DFT results

Crystal	Symmetry	Case	Method	Remark	Surface energy σ [J m-2]	observed
(110) ZnPd₄Pt₄ surface	No. 139	11.6 Å film	PET-OMat-S (machine-learned potential)	-	1.57	-
(112̄0) β-uranium disilicide surface	-	4.0 Å film	DFT (LDA)	doubtful: it includes the strain energy of another functional's geometry	1.67	-
(110) Heusler AlPd₂Sc surface	No. 225	11.1 Å film	r²SCAN+SOC	doubtful: it includes the strain energy of another functional's geometry	1.38	-
(110) Ni₃Sc₂Y surface	No. 123	4.5 Å film	DFT-HSE06	doubtful: it includes the strain energy of another functional's geometry	1.13	-
ceria (CeO2)	Fm-3m	(111) surface, 12.5 Å film	DFT-r2SCAN	-	0.86	CeO2 (Fm-3m): mean surface energy 0.86 J/m² (surface enthalpy, hydrated surface, averaged over facets, calorimetry on nanoparticles)
(100) Ir₂SrAs₂ surface	No. 139	4.0 Å film	TM	doubtful: it includes the strain energy of another functional's geometry	1.20	-
(100) ZnBeS₂ surface	No. 33	9.3 Å film	PET-OMAD-S (machine-learned potential)	-	0.55	-
(100) IrTa surface	No. 51	20.6 Å film	SevenNet-0 (machine-learned potential)	-	1.61	-
(101̄0) InPdPtLa surface	No. 186	8.0 Å film	r²SCAN+SOC	-	1.39	-
(100) TaSi₂C₃ surface	No. 119	7.9 Å film	MS1	doubtful: it includes the strain energy of another functional's geometry	1.89	-
(100) Cu₃CoTi₄ surface	No. 107	8.6 Å film	DFT-r2SCAN	-	1.86	-
(100) ordered Cd₀.₈Hg₀.₂O surface	No. 12	4.8 Å film	DFT (LDA)	doubtful: it includes the strain energy of another functional's geometry	1.45	-
(010) HgCd₂S₂Se surface	No. 44	6.3 Å film	r²SCAN+D3(BJ)	-	0.50	-
BaSrSi	Pnma	(100) surface, 8.4 Å film	BLYP	-	0.35	-
(010) Au₂BaGeTe₄ surface	No. 23	15.9 Å film	DFT-HSE06	-	0.10	-
Zr2AuZn	P4/mmm	(110) surface, 4.4 Å film	DFT-r2SCAN	-	1.60	-